Computed values

At the HSE level, La1 O4 Pa1 (R-3m, no. 166) shows a computed least direct gap of 5.27 eV, a computed band gap with spin-orbit coupling of 4.90 eV, a density of 8.60 g/cm³ and an energy above competing phases of -129 meV/atom. According to HSE, Al4 Ge3 O12 (Pnma, no. 62) has a computed least direct gap of 5.61 eV and a density of 3.95 g/cm³. According to r²SCAN, Ca1 N2 O1 W1 (P2<sub>1</sub>, no. 4) has a computed least direct gap of 1.26 eV. According to HSE, Bi<sub>2</sub>O<sub>2</sub>Se (bismuth oxyselenide) (I4/mmm, no. 139) has a computed least direct gap of 2.19 eV, a density of 9.55 g/cm³ and an energy above competing phases of -29 meV/atom. At the HSE level, Be2Zn7As6 (P-1) shows a computed least direct gap of 1.29 eV. At the HSE level, As4 In2 Mg1 Si1 (I-4, no. 82) shows a computed least direct gap of 1.16 eV, a density of 4.68 g/cm³ and an energy above competing phases of 19 meV/atom. According to HSE, La1 Mg1 O5 Ta1 (P4/nmm, no. 129) has a computed least direct gap of 4.54 eV and a computed band gap with spin-orbit coupling of 4.52 eV. According to r²SCANh, In<sub>2</sub>Si<sub>2</sub>O<sub>7</sub> (indium pyrosilicate) (Pnma, no. 62) has a computed least direct gap of 4.00 eV, a density of 5.19 g/cm³ and an energy above competing phases of 83 meV/atom. In the lab, In2Si2O7 (C2/m) shows a density of 5112 kg/m³.